Ca_Mg in orthorhombic MgSiN2 (space group Pna21) (1 in 8) was studied in HSE06, where its substitutional energy equals 0.41 eV. Neutral Ti_V in VTiTaO6 (space group P42nm) (36-atom cell, from the pure elements) was studied in r²SCAN, where its formation energy equals -1.61 eV. Within r²SCAN, a neutral P vacancy (site 2 of 3) in Nb8As3P5 (space group Cmm2) (32-atom cell, from the pure elements) is found to have a formation energy of 4.49 eV. The (110) surface of Sc3Zn2Ga (space group P4/mmm) (7.0 Å film) was studied in HSE06, where its work function Φ equals 4.03 eV. Within PBEsol, a (101) slab of Mg3AuAg2 (about 9 Å thick ({310} on the underlying cubic axes)) is found to have a work function Φ of 3.72 eV. A nanosheet of Hf2ZrSe6 (space group C2/m) (1 layer) was studied in r2SCAN+D3(BJ), where its cleaving energy equals 0.34 J/m². Within r2SCAN+SOC, Au_Zn in Sc3ZnAl3Si2 (space group P-62m) (25% Au) is found to have a density of states within about 0.4 eV of the Fermi energy of 0.465 states/eV per atom. NaCu2H2Se2O10 (space group C2/m) was studied in B1WC, where its theoretical largest Eg near the Fermi energy equals 1.170 eV and its largest on-site spin moment equals 0.400 μ_B. Within HSE06, NaRaIrH6 (space group F-43m) is found to have a formation energy of -0.58 eV per atom. Within rev-vdW-DF2, the ThCd2 (10-11) surface (space group P6/mmm) (15.9 Å film) (remark: doubtful: it includes the strain energy of another functional's geometry) is found to have a surface energy per unit area of 1.07 J/m². Sr2Au2PAs (space group P-6m2) was studied in MACE-MPA-0 (machine-learned potential), where its bulk elastic modulus equals 56 GPa. Mo6CoRh (space group Pm-3) was studied in SCAN, where its density of states within about 0.4 eV of the Fermi energy equals 0.974 states/eV per atom, its spin polarization ratio near the Fermi energy equals -7.97 % and its largest on-site spin moment equals 1.786 μ_B.